{"formula": "ClInO4Sb2", "sg": "P4/mmm, no. 123", "xc": "r²SCAN", "total magnetic moment per atom [μ_B/atom]": 0.00}
{"formula": "CdO5Se2", "sg": "C2/c, no. 15", "xc": "r²SCAN", "total magnetic moment per atom [μ_B/atom]": 0.00}
{"formula": "AsFeNb", "sg": "Pnma, no. 62", "xc": "r2SCAN+rVV10", "total magnetic moment per atom [μ_B/atom]": 0.00}
{"formula": "Cu3Gd2", "sg": "Cmce, no. 64", "xc": "r²SCAN", "total magnetic moment per atom [μ_B/atom]": 3.13}
{"formula": "RhAlSi", "sg": "Pnma", "xc": "r²SCAN", "total magnetic moment per atom [μ_B/atom]": 0.00}
{"formula": "GePt2Sb", "sg": "Pmmn, no. 59", "xc": "r²SCAN", "total magnetic moment per atom [μ_B/atom]": 0.00}
{"formula": "GdPdTl", "sg": "P-62m", "xc": "r²SCAN", "total magnetic moment per atom [μ_B/atom]": 2.48}
{"formula": "AcSiTl", "sg": "Imma, no. 74", "xc": "r²SCAN", "total magnetic moment per atom [μ_B/atom]": 0.00}
{"formula": "Ca4PtO6", "sg": "R-3c", "xc": "r²SCAN", "total magnetic moment per atom [μ_B/atom]": 0.00}
{"formula": "Ir2W", "sg": "P21/m, no. 11", "xc": "LDA", "total magnetic moment per atom [μ_B/atom]": 0.00}
{"formula": "CdPd", "sg": "P4/mmm, no. 123", "xc": "PBE", "total magnetic moment per atom [μ_B/atom]": 0.00}
{"formula": "ThRu2", "sg": "Fd-3m", "xc": "PBE", "total magnetic moment per atom [μ_B/atom]": 0.00}
{"formula": "Tl2SrF4", "sg": "I4/mmm", "xc": "vdW-DF-cx", "total magnetic moment per atom [μ_B/atom]": 0.00}
{"formula": "NbTi", "sg": "Pm-3m, no. 221", "xc": "r²SCAN", "total magnetic moment per atom [μ_B/atom]": 0.00}
{"formula": "marcasite FeS2", "sg": "Pnnm", "xc": "r2SCAN+rVV10", "total magnetic moment per atom [μ_B/atom]": 0.00}
{"formula": "AgLaSi", "sg": "P-62m, no. 189", "xc": "r²SCAN", "total magnetic moment per atom [μ_B/atom]": 0.00}
{"formula": "BrGeY", "sg": "P4/nmm, no. 129", "xc": "r²SCAN", "total magnetic moment per atom [μ_B/atom]": 0.00}
{"formula": "Li4BrCl3", "sg": "Pm-3m", "xc": "r²SCAN", "total magnetic moment per atom [μ_B/atom]": 0.00}
{"formula": "CaMg2PdSi", "sg": "I4/mmm, no. 139", "xc": "r²SCAN", "total magnetic moment per atom [μ_B/atom]": 0.00}
{"formula": "β-B2O3", "sg": "Cmc21", "xc": "r²SCAN", "total magnetic moment per atom [μ_B/atom]": 0.00}
{"formula": "AlCuGeSe4", "sg": "I-4, no. 82", "xc": "r2SCAN+rVV10", "total magnetic moment per atom [μ_B/atom]": 0.00}
{"formula": "DyGa4Mo2", "sg": "I4/mmm, no. 139", "xc": "r²SCAN", "remark": "4f moments left out", "total magnetic moment per atom [μ_B/atom]": 0.00}
{"formula": "CuLaNi3Zn", "sg": "P2/m, no. 10", "xc": "r²SCAN", "total magnetic moment per atom [μ_B/atom]": 0.00}
{"formula": "B2BeIr5Sc2", "sg": "P4/mbm, no. 127", "xc": "r²SCAN", "total magnetic moment per atom [μ_B/atom]": 0.00}
{"formula": "Cs2O3Zn2", "sg": "C2/m, no. 12", "xc": "r²SCAN", "total magnetic moment per atom [μ_B/atom]": 0.00}
{"formula": "IrZnZr", "sg": "Pnma, no. 62", "xc": "PBEsol", "total magnetic moment per atom [μ_B/atom]": 0.00}
{"formula": "ScNi2", "sg": "Fd-3m", "xc": "r²SCAN", "total magnetic moment per atom [μ_B/atom]": 0.00}
{"formula": "CsLuO2", "sg": "P21/m, no. 11", "xc": "r²SCAN", "total magnetic moment per atom [μ_B/atom]": 0.00}
{"formula": "O4TeTh", "sg": "Pca21, no. 29", "xc": "r2SCAN+D4", "total magnetic moment per atom [μ_B/atom]": 0.00}
{"formula": "CaSe4Y2", "sg": "Imma, no. 74", "xc": "r²SCAN", "total magnetic moment per atom [μ_B/atom]": 0.00}
{"formula": "Au4PbTh", "sg": "F-43m, no. 216", "xc": "r²SCAN", "total magnetic moment per atom [μ_B/atom]": 0.00}
{"formula": "ZrMoRu2P2", "sg": "Pmn21", "xc": "PBEsol", "total magnetic moment per atom [μ_B/atom]": 0.00}